First-principles data

crystal  system  functional  remark  result
CO2 adsorbed on bare Si(100), with buckled dimers (p(2×2))  coverage 0.85 per nm², intact  r2SCAN+rVV10  -  surface deformation energy 0.31 eV; molecular deformation energy on adsorption 3.54 eV; interaction energy of adsorbate and substrate frozen in their adsorbed geometries -5.04 eV; nonlocal dispersion component of E<sub>ads</sub> -0.12 eV; change in zero-point energy upon adsorption 0.01 eV; highest harmonic wavenumber of the adsorbate 1810 cm⁻¹
Si(OEt)4 adsorbed on hydroxylated monoclinic HfO2(-111), with 2.3 terminal OH, 2.3 bridging OH and 2.3 H2O per nm²  coverage 0.76 per nm², intact  r2SCAN+rVV10  -  surface deformation energy 0.33 eV; molecular deformation energy on adsorption 0.36 eV; interaction energy of adsorbate and substrate frozen in their adsorbed geometries -2.08 eV; nonlocal dispersion component of E<sub>ads</sub> -0.83 eV
aniline adsorbed on bare Cu(111)  coverage 1.14 per nm², intact  r2SCAN+rVV10  -  surface deformation energy 0.06 eV; molecular deformation energy on adsorption 0.02 eV; interaction energy of adsorbate and substrate frozen in their adsorbed geometries -1.25 eV; nonlocal dispersion component of E<sub>ads</sub> -0.60 eV
SiMeCl3 adsorbed on bare W(110)  coverage 0.88 per nm², intact  r2SCAN+rVV10  at best metastable, as a reacted form is lower in r2SCAN+rVV10  surface deformation energy 0.08 eV; molecular deformation energy on adsorption 0.04 eV; interaction energy of adsorbate and substrate frozen in their adsorbed geometries -0.90 eV; nonlocal dispersion component of E<sub>ads</sub> -0.51 eV
AlMe3 adsorbed on β-Si3N4(10-10) with 4.5 NH2 and 4.5 NH per nm²  coverage 0.76 per nm², intact  r2SCAN+rVV10  -  surface deformation energy 0.39 eV; molecular deformation energy on adsorption 0.54 eV; interaction energy of adsorbate and substrate frozen in their adsorbed geometries -2.54 eV; nonlocal dispersion component of E<sub>ads</sub> -0.35 eV
SiH<sub>2</sub>I<sub>2</sub> adsorbed on α-cristobalite SiO<sub>2</sub>(101) with a mixed termination of 2.4 trimethylsiloxy and 2.4 OH nm⁻²  coverage 0.61 per nm², intact  r2SCAN+rVV10  one of several forms of this termination  surface deformation energy 0.02 eV; molecular deformation energy on adsorption 0.00 eV; interaction energy of adsorbate and substrate frozen in their adsorbed geometries -0.48 eV; nonlocal dispersion component of E<sub>ads</sub> -0.39 eV; change in zero-point energy upon adsorption 0.01 eV; highest harmonic wavenumber of the adsorbate 2253 cm⁻¹
MoF<sub>6</sub> adsorbed on a freestanding graphene sheet  coverage 0.77 per nm², intact  r2SCAN+rVV10  -  surface deformation energy 0.00 eV; molecular deformation energy on adsorption 0.06 eV; interaction energy of adsorbate and substrate frozen in their adsorbed geometries -0.67 eV; nonlocal dispersion component of E<sub>ads</sub> -0.20 eV
1,2,4-triazole adsorbed on Ru(0001), with a quarter layer of O in hcp hollows (2×2)  coverage 0.99 per nm², intact  r2SCAN+rVV10  -  surface deformation energy 0.08 eV; molecular deformation energy on adsorption 0.05 eV; interaction energy of adsorbate and substrate frozen in their adsorbed geometries -1.93 eV; nonlocal dispersion component of E<sub>ads</sub> -0.39 eV
benzotriazole adsorbed on bare C54-TiSi2(001)  coverage 0.64 per nm², intact  r2SCAN+rVV10  the thin slab distorts; the surface is metastable, as it has a lower form  surface deformation energy 0.20 eV; molecular deformation energy on adsorption 1.28 eV; interaction energy of adsorbate and substrate frozen in their adsorbed geometries -3.82 eV; nonlocal dispersion component of E<sub>ads</sub> -0.54 eV
trifluoroacetylacetone (enol) adsorbed on bare TiN(100)  coverage 0.86 per nm², intact  r2SCAN+rVV10  at best metastable, as a reacted form is lower in r2SCAN+rVV10  surface deformation energy 0.97 eV; molecular deformation energy on adsorption 2.55 eV; interaction energy of adsorbate and substrate frozen in their adsorbed geometries -6.42 eV; nonlocal dispersion component of E<sub>ads</sub> -0.65 eV
CoCp2 adsorbed on bare anatase TiO2(101)  coverage 0.86 per nm², intact  r2SCAN+rVV10  the gap nearly closes, so it's sensitive to the cell and method  surface deformation energy 0.21 eV; molecular deformation energy on adsorption 0.11 eV; interaction energy of adsorbate and substrate frozen in their adsorbed geometries -1.49 eV; nonlocal dispersion component of E<sub>ads</sub> -0.44 eV
SiMe2(NMe2)2 adsorbed on bare Rh(111)  coverage 1.01 per nm², intact  r2SCAN+rVV10  -  surface deformation energy 0.23 eV; molecular deformation energy on adsorption 0.73 eV; interaction energy of adsorbate and substrate frozen in their adsorbed geometries -3.08 eV; nonlocal dispersion component of E<sub>ads</sub> -1.04 eV
SiPh(OMe)3 adsorbed on 4H-SiC(0001), with one OH on each top Si atom  coverage 0.56 per nm², intact  r2SCAN+rVV10  an idealized termination  surface deformation energy 0.14 eV; molecular deformation energy on adsorption 0.06 eV; interaction energy of adsorbate and substrate frozen in their adsorbed geometries -1.15 eV; nonlocal dispersion component of E<sub>ads</sub> -0.62 eV
H2S adsorbed on bare NiSi(010), in the setting Pnma, whose b is the shortest axis  coverage 0.89 per nm², intact  r2SCAN+rVV10  the thin slab distorts; the surface is metastable, as it has a lower form; at best metastable, as a reacted form is lower in r2SCAN+rVV10; a bond of the surface opens  surface deformation energy 0.47 eV; molecular deformation energy on adsorption 0.01 eV; interaction energy of adsorbate and substrate frozen in their adsorbed geometries -1.60 eV; nonlocal dispersion component of E<sub>ads</sub> -0.18 eV; change in zero-point energy upon adsorption 0.10 eV; highest harmonic wavenumber of the adsorbate 2541 cm⁻¹
Zn(iPr)2 adsorbed on hydroxylated α-Al2O3(0001), with 15.3 bridging OH per nm²  coverage 0.73 per nm², intact  r2SCAN+rVV10  -  surface deformation energy 0.11 eV; molecular deformation energy on adsorption 0.49 eV; interaction energy of adsorbate and substrate frozen in their adsorbed geometries -1.53 eV; nonlocal dispersion component of E<sub>ads</sub> -0.48 eV
substrate-free MoS2 monolayer with sulfur vacancies on 1/16 of its top-face S sites and adsorbed AlCl3  adsorbed as the whole molecule, 0.72 per square nanometre  r2SCAN+rVV10  -  surface deformation energy 0.02 eV; molecular deformation energy on adsorption 0.27 eV; interaction energy of adsorbate and substrate frozen in their adsorbed geometries -1.15 eV; nonlocal dispersion component of E<sub>ads</sub> -0.37 eV; change in zero-point energy upon adsorption 0.02 eV; highest harmonic wavenumber of the adsorbate 573 cm⁻¹